crystal; system; theory; remark; (+1/0) charge transition level above the VBM of In₀.₅Ga₀.₅As [eV]
F-decorated O vacancy near the Al₂O₃ interface on the As-terminated In₀.₅Ga₀.₅As(001) surface; 1.8 Å into amorphous Al₂O₃ from interface 1, the upper As-terminated In₀.₅Ga₀.₅As(001) face against Al₂O₃; HISS; "one site in one model; a metastable level in HSE06; the glass itself may hold the carrier; the same calculation in HSE06 missed its lab check"; 0.76